DFT results

## zinc-blende ZnSe (No. 216), germanium-on-selenium substitution (GeSe)
DFT-r2SCAN results
Q_Bader(Ge), q = +4: 0.72 e